Calculations on ordered W$_{0.25}$Mo$_{0.75}$Te$_{2}$ (space group Pmm2) (under uniaxial strain of -1% in the [001] direction) with rev-vdW-DF2 yield a longest distance from Te to its first shell of neighbours of 2.736 Å and a mean transverse strain of 0.205 %.